First-principles data

HSE06 on r2SCAN geometries run on InGaZnO4 (amorphous, low density, 4.75 g/cm³), O atom (bonded to 2 Ga and 1 Zn; 3.10 Å from the defect) at interstitial H (charge +1; as a hydroxyl; nearest metals Zn at 2.4 Å, Zn at 2.4 Å, Ga at 2.7 Å, In at 2.9 Å and Zn at 3.4 Å) (remark: such values missed their lab check; a learned potential made the glass) finished: quadrupole coupling C_Q of ¹⁷O = 5.39 MHz